Formula & Symmetry & Functional & Result \\
\hline
La$_{2}$ZnNiO$_{6}$ & R$\bar{3}$ & r2SCAN meta-GGA & formation energy -2.5 eV atom⁻¹ \\
BiInSe$_{2}$ & C2/m & r2SCAN+rVV10 & net magnetization 0.0 μB/atom \\
MgZr$_{3}$N$_{4}$(1 0 0) surface & I4/mmm & r2SCAN meta-GGA & ΔE_H* (r2SCAN) -0.01 eV; CH$_{3}$ adsorption energy (r2SCAN) 0.44 eV; r2SCAN adsorption energy of H relative to that of CH$_{3}$ -0.45 eV \\
RbGd$_{2}$CuTe$_{4}$ & Cmcm & r2SCAN+rVV10 & net magnetization 0.0 μB/atom \\